formula; system; theory; remark; H-H distance at the transition state (a bond that the reaction forms) [Å]; Si-H distance at the transition state (a bond that the reaction breaks, shorter of two) [Å]; Si-H distance at the transition state (a bond that the reaction breaks, longer of two) [Å]; lower bound on the transition state's imaginary frequency [cm-1]
H-covered Ge(001)-2×1, with its top layer of Si; "reaction H* + H* → H2(g) (recombinative desorption; both atoms leave one Si atom) with both atoms from the first of two neighbouring top atoms that aren't dimerised (SiH-H and SiH-H), 2.56 nm² surface cell"; r2SCAN+rVV10; the saddle covers only part of the step; 1.03; 1.58; 1.67; 714